Simulation summary

formula, space group, functional, energy separation of the spin-split valence bands [meV], linear spin-splitting coefficient for holes [eV Å], conduction-band spin splitting [meV], coefficient α of the linear-in-k spin splitting in the conduction band [eV Å]
LiTl(BF4)2, R-3, r2SCAN+SOC, 0.00, 0.00, 0.00, 0.00
C12H18N2S4, P21/c, r2SCAN+SOC, 0.00, 0.00, 0.00, 0.00